Calculated properties

RPBE//rev-vdW-DF2 predicts that SiI4 adsorbed on Co/Si-terminated CoSi2(110) (remark: the same calculation in rev-vdW-DF2 missed its lab check) has an energy of adsorption (negative = exothermic) of 0.11 eV and an energy of formation from HI(g), SiH4(g) and H2(g) of -2.21 eV.
HSE06 on r²SCAN+rVV10 geometries gives polar orthorhombic (Pca21) HfO2 with Gd on 12.5% of the cation sites and compensating vacancies on 3.12% of the O sites ((001) film at +2% biaxial strain, one quasi-random Hf28Gd4O62 cell, lowest unconstrained path found for polarization reversal in 32 formula units) (remark: not checked against measurements) a polarization reversal barrier of 34.8 meV per formula unit.
rev-vdW-DF2 predicts that a 6-atom Re cluster on α-cristobalite SiO2(101) at 4.9 F nm⁻² (most stable configuration found, no reaction with the surface) (remark: the same calculation in r2SCAN+rVV10 missed its lab check; rests on an intact structure that is metastable against reacting with the surface) has an island binding energy per atom with respect to well-separated adatoms (> 0 if bound) of 4.36 eV, an energy per atom above the bulk-metal reference of 3.57 eV, an average binding energy per atom of the supported cluster, free-atom reference (positive = bound) of 4.51 eV and a splitting energy into 3-atom + 3-atom adsorbed clusters of 9.90 eV.
HSE06 on r²SCAN geometries predicts that an O atom (bonded to 3 Ga; 3.01 Å from the defect) at an O vacancy (charge 0; the missing O was bonded to 1 In, 1 Ga and 1 Zn; nearest metals In at 1.3 Å, Ga at 1.7 Å, Zn at 3.2 Å, In at 3.4 Å and Zn at 3.5 Å) in amorphous indium gallium zinc oxide with an atomic ratio of In:Ga:Zn = 1:2:1 (remark: such values missed their lab check; a learned potential made the glass; includes a lasting rearrangement of the glass) has a ¹⁷O C_Q of 6.56 MHz.
r²SCAN with HSE06 band edges + a polaron self-interaction correction gives the Pb_Ge defect in α-quartz germanium oxide (P3121, No. 152) (remark: spin-orbit coupling matters here, and is left out; the host's gap may be too narrow) a charge-state transition level (1+/0) referenced to the VBM of 1.14 eV and a charge-state transition level (1+/0) under the CBM of 4.34 eV.
DLPNO-CCSD(T)/CBS//B3LYP-D4 plus ωB97M-V/SMD solvation predicts that the aqueous cleavage of the Si-N bond of Si(NH2)2(OH)-NHSiH3 (a cluster model of silicon nitride) by HF2⁻ (1 further explicit water, etchant at 1 mol/L, associative path) (remark: this method missed its lab check; with so few waters the separated reactants lie too high, so the etchant seems too reactive) has a relative Gibbs energy of intermediate 3 (adduct, 25 °C, separated reactants = 0) of 44.6 kJ/mol, a relative Gibbs energy of TS4 (Si-N bond breaking, 25 °C, separated reactants set to zero) of 48.6 kJ/mol and a relative Gibbs energy of the post-reaction complex (25 °C, separated reactants as zero) of -30.1 kJ/mol.
r²SCAN predicts that an In atom (with a share of the trapped electrons; neighbours O at 2.12, 2.17 and 2.33 Å; nearest metal Zn at 2.62 Å; 2.9 Å from the defect) at interstitial H (charge -1; as a hydroxyl; nearest metals Zn at 2.5 Å, Ga at 2.7 Å, In at 2.7 Å, Zn at 2.7 Å and In at 2.9 Å) in amorphous indium gallium zinc oxide with an atomic ratio of In:Ga:Zn = 3:1:1 (remark: a learned potential made the glass; it may ionize in a larger cell; metals trap two of the electrons, and in HSE06 such forms are almost never as stable as charge +1) has a change in s-orbital occupation in the atomic sphere relative to the same atom in the defect-free structure of 0.23.
HSE06 gives the Sn_Te defect in ordered Mg0.75Cd0.25Te (P-43m, No. 215) (ordered compound, μi set to the pure elements) (remark: not checked against measurements) an E_form at the VBM (q = -2) of 7.87 eV.
r²SCAN ΔSCF on r²SCAN+rVV10 geometries gives a C atom (in C5HF6O2; bonded to O and 2 C; one of 2 alike) of reacted hexafluoroacetylacetone (enol) (split into C5HF6O2 (on Ti) and H (on O)) on bare rutile-phase TiO2 (110) substrate (surface coverage 0.87 nm⁻²) (remark: not checked against measurements; other products may be lower) a core-level C 1s binding-energy shift (relative to C bonded to O and 2 C in gaseous Hhfac, a mean over 2 such atoms) of -1.20 eV, an initial-state part of the C 1s shift (relative to C bonded to O and 2 C in gaseous Hhfac, a mean over 2 such atoms) of 0.50 eV and a final-state (screening) part of the C 1s shift (relative to C bonded to O and 2 C in gaseous Hhfac, a mean over 2 such atoms) of -1.70 eV.
HISS predicts that a •N≡Ga3 dangling bond with an added F, near the interface of Si3N4 on polar-face GaN (1.1 Å deep in GaN, interface 2, N-face (000-1) GaN/Si3N4) (remark: one site in one model; the site was built around H, so may be tight; a lower structure may be missing; the passivant doesn't stay bonded at the defect; the defect moves or rebonds away from this site; not checked against measurements) has a ΔE_rxn for passivation at EF = (EC + EV)/2 of GaN (molecular F2 reservoir, negative = exothermic) of -1.70 eV and a ΔE_pass for HF → 1/2 H2 passivation (exothermic < 0), EF at midgap of GaN of 1.34 eV.
r²SCAN ΔSCF predicts that an O atom (bonded to 1 W at 2.03 Å and 2 Zr at 2.12 to 2.15 Å; 3.1 Å from the defect's centre; 2.2 Å into the orthorhombic Hf0.5Zr0.5O2 from the electrode's outer plane that the polarization points towards) at N on O's site (in the electrode's outer plane that the polarization points towards) in a stack of W(001)/o-Hf0.5Zr0.5O2/W(001) heterostructure with excess O at an areal density of 6.0 nm⁻² (remark: atoms' shifts narrowly missed their lab check; one small model of the interface; the stack has a lower, rebuilt form; includes a wider rearrangement of the stack; atoms move off their sites) has an O 1s CLS vs. the same atom with the defect absent of 0.70 eV.
HISS predicts that the Cu_Zr defect in monoclinic zirconium oxide (μ_tot(q = 0) = 1 μB, μ_tot(q = -1) = 0 μB) (remark: the spin is unsure; a lower electronic state was found; such values missed their lab check) has an emission FWHM at 0 K for electron capture in charge state 0 of 0.62 eV.